{"compound": "hexagonal MoP(0001)/cubic SrMnO3(111) interface", "method": "r²SCAN+rVV10 with HSE06 band edges", "remark": "this method failed a lab check: a barrier's change between two metals on one substrate", "n-type barrier height [eV]": 0.116, "p-type barrier height [eV]": 1.83}
{"compound": "WSi2(110)/monolayer phosphorene contact", "method": "r²SCAN+rVV10 with HSE06 band edges", "remark": "this method failed a lab check: a barrier's change between two contacts, against spectra", "n-type barrier height [eV]": 0.497, "p-type barrier height [eV]": 1.02}